First-principles data

## Y3Zn4Ga2 [C2/m]
DFT-r2SCAN results
reflectance (450 nm): 36 %
reflectance (550 nm): 43 %
reflectance (633 nm): 56 %
reflectance (650 nm): 58 %

## RbTl2PuF6 [P21/c]
r²SCAN+U results
volume: 22 Å³ per atom

## Mg4InBi [P4/mmm]
DFT-r2SCAN results
states at the Fermi level per eV per atom of its element (In 5s): 0.001
states at the Fermi level per eV per atom of its element (In 5p): 0.23
states at the Fermi level per eV per atom of its element (Bi 6s): 0.001
states at the Fermi level per eV per atom of its element (Bi 6p): 0.069

## Dy2Pt7In16 [Cmmm]
DFT-r2SCAN results
states at the Fermi level: 0.40 per eV per atom

## BaLaCrO4 [I4mm]
DFT-HSE06 results
sizes of the largest moments within atomic spheres (Cr): 2.41 μB

## BaZrN2 [P4/nmm]
DFT-r2SCAN results
electron mass (in the ab plane): 0.23 m_e

## Cu2MgSiTe4 [I-42m]
r²SCAN+rVV10 results
mean Bader charge (Cu): 0.21 e
mean Bader charge (Mg): 1.59 e
mean Bader charge (Si): 0.82 e
mean Bader charge (Te): -0.70 e

## La4MgZn [P4/mmm]
DFT-r2SCAN results
resistivity times mean free path along worst axis: 33.0 ×10⁻¹⁶ Ω m²
spin polarisation of current: 21 %